First-principles data

We ran r2SCAN+rVV10 on a surface O atom (bonded to Hf, and to Hf of the adsorbate; level with the adsorbate-free surface's top heavy atom) beside the adsorbed product of the step O-H* + O-Hf(NEtMe)3* → (O)2Hf(NEtMe)2* + HNEtMe (earlier: Hf(NEtMe)4 binds at O-H and loses NEtMe as HNEtMe) on hydroxylated monoclinic HfO2(-111) surface (2.3 terminal OH/nm², 2.3 bridging OH/nm²) (adsorbate coverage of 0.76 per nm²) (remark: the product may have lower forms) and found that its bond length O-Hf is 2.02 Å and its bond length O-Hf (to the adsorbate) is 1.90 Å.
We ran r2SCAN on HSE06 geometries on Y on Si's site in β-Si3N4 (P63/m) (charge +1, spin 1, about Cs symmetry, nucleus: N with 2 Si at 1.78 Å, with the most spin) and found that its quadrupole coupling eQVzz/h of ¹⁴N is -2.94 MHz and its net spin on the atom (in its Voronoi cell) is 1.381 electrons.